Task: estimate the DFT (PBEsol) result for YSc2N3 [Immm].
Answer: minimum optical phonon frequency ω_min at the Γ point (imaginary modes negative) 155.8 1/cm

Task: estimate the DFT-LDA result for CuAu-ordered GaAlN2 [P-4m2] (-1.5% uniaxial strain along [001]).
Answer: calculated bandgap energy 3.07 eV

Task: estimate the DFT (PBE) result for GeSi₅N₈ [R3̄m] (ε_biax = +2.4% in the (0001) plane).
Answer: energy relative to the unstrained structure 21.45 meV/atom and average of the two in-plane principal stresses (tension taken as positive) 15.87 GPa

Q: What does DFT (PBE) give for Sn₅GeSi₄ [R3m] (ε_biax = +1% in the (112̄0) plane)?
A: The average DOS within approximately ±0.2 eV of the Fermi level is 0.183 states/eV per atom.